Computed values

Q: What does r²SCAN give for orthorhombic Cm3NbO7 (C2221)?
A: The overpotential for the oxygen evolution reaction (OER) is 0.53 V, the reaction Gibbs energy ΔG of the OH-to-O step is 1.76 eV, the OH* binding free energy ΔG_OH is 0.64 eV and the distance of the descriptor ΔG(*O) − ΔG(*OH) from 1.6 eV is 0.16 eV.

Q: What does r2SCAN+U with 3 eV on Cr give for tetragonal CrMoO4 (I41md) (u: Cr 3)?
A: The overpotential for the oxygen evolution reaction (OER) is 0.84 V, the reaction Gibbs energy ΔG of the OH-to-O step is 2.07 eV and the OH* binding free energy ΔG_OH is 0.74 eV.

Task: estimate the r2SCAN+U result for NiMnO2 (R-3m).
Answer: overpotential for the oxygen evolution reaction (OER) 0.83 V, reaction Gibbs energy ΔG of the OH-to-O step 2.06 eV and OH* binding free energy ΔG_OH 0.94 eV

Task: estimate the r²SCAN result for monoclinic Na5TlCo2Hf2V6O24 (C2/c).
Answer: overpotential for the oxygen evolution reaction (OER) 0.44 V, reaction Gibbs energy ΔG of the OH-to-O step 1.67 eV, OH* binding free energy ΔG_OH 1.14 eV and distance of the descriptor ΔG(*O) − ΔG(*OH) from 1.6 eV 0.07 eV